We ran r2SCAN ΔSCF on r2SCAN+rVV10 geometries on an N atom (in C2H6N; bonded to 2 C, and to Al of the surface) of the adsorbed product of the step SiMe3(NMe2) → SiMe3* + NMe2* on clean Al(111) surface (θ = 0.91 nm⁻²) (remark: not checked against measurements; the product may have lower forms) and found that its N 1s core-level shift vs. N bound to 2 C and Si in gas-phase DMATMS after adding the work function of the adsorbate-free surface is -2.25 eV, its N 1s BE shift (initial-state only, adsorbate-free surface WF added, vs. N bound to 2 C and Si in TMSDMA gas) is 0.47 eV and its final-state contribution to the N 1s core-level shift relative to N bonded to 2 C and Si in gas-phase SiMe3(NMe2) (work function of the adsorbate-free surface added) is -2.72 eV.

When an N atom (in C12H31N4W; bonded to 2 C and W; accepting an H bond from O) of reacted W(NtBu)2(NMe2)2 (turned into C12H31N4W (with H from the slab, on O)) on a-Al2O3 (7.2 OH/nm²) (θ = 0.45 nm⁻²) is calculated with r2SCAN ΔSCF on r2SCAN+rVV10 geometries (remark: not checked against measurements; one small patch, and a learned potential made the glass; the surface is metastable, as it has a lower form; other products may be lower), the core-level N 1s binding-energy shift (relative to N bonded to 2 C and W in gaseous W(NtBu)2(NMe2)2) is 0.13 eV, the initial-state part of the N 1s shift (relative to N bonded to 2 C and W in gaseous W(NtBu)2(NMe2)2) is 0.83 eV and the final-state (screening) part of the N 1s shift (relative to N bonded to 2 C and W in gaseous W(NtBu)2(NMe2)2) is -0.70 eV.